Calculations on TiNbSnC (space group P6_3mc, hexagonal) with r2SCAN yield a ΔEf of -0.68 eV atom⁻¹.